Computed values

hydroxylated m-HfO2(001) (7.6 bridging OH nm⁻²) after exchange of 0.9 OH nm⁻² for Cl, A = 1.05 nm² per surface cell by RPBE//r2SCAN+rVV10 -> vacuum-level shift ΔE_vac from the unmodified surface, with the slab-interior potential as reference 0.34 eV
initially bare rutile TiO2(110), after replacing 0.9 O per nm² by 2 F each, 1.15 nm² cell by RPBE//r2SCAN+rVV10 (remark: a rebuilt layer, which a real surface needn't reach; sensitive to the slab's thickness) -> vacuum-level shift ΔE_vac from the unmodified surface, with the slab-interior potential as reference 0.30 eV